MACE-MPA-0 (machine-learned potential) gives KB3S5 (space group P1) a formation energy from the elements of -0.6 eV per atom.

vdW-DF-cx gives GaPSSe3 (space group P1) a formation energy from the elements of -0.3 eV per atom.

BEEF-vdW predicts that Pd2PtSe6 (space group R-3) has a formation energy from the elements of -0.3 eV per atom.

r2SCAN predicts that Ti6SiAs (space group Pm-3) has a formation energy from the elements of -0.5 eV per atom.